We ran PBEsol+DMFT on Sc₃Pd₂Au (P4/mmm) and found that its largest screened d-shell local moment in the paramagnetic phase is 0.000 Bohr magnetons, its largest instantaneous d-shell moment m_inst is 0.734 Bohr magnetons and its quasiparticle mass enhancement factor m*/m_b is 1.004.
We ran PBEsol+DMFT on MoIr (P4/mmm) and found that its largest screened d-shell local moment in the paramagnetic phase is 0.000 Bohr magnetons, its largest instantaneous d-shell moment m_inst is 1.752 Bohr magnetons and its quasiparticle mass enhancement factor m*/m_b is 1.069.
When V₃C₂N (C2/m) is calculated with PBEsol+DMFT, the largest screened d-shell local moment in the paramagnetic phase is 0.201 Bohr magnetons, the largest instantaneous d-shell moment m_inst is 1.743 Bohr magnetons and the quasiparticle mass enhancement factor m*/m_b is 1.276.
When CrRh₂Sn (I4/mmm) (under uniaxial strain of +2% in the [110] direction) is calculated with PBEsol+DMFT, the largest screened d-shell local moment in the paramagnetic phase is 3.611 Bohr magnetons and the largest instantaneous d-shell moment m_inst is 3.827 Bohr magnetons.